DFT results

PBE0-D3(BJ)//ωB97X-D3(BJ) run on gaseous GaCl(NMe3), name: chloro(trimethylamine)gallium (remark: not checked against measurements) finished: vertical ionization energy = 8.13 eV, adiabatic ionization energy = 7.58 eV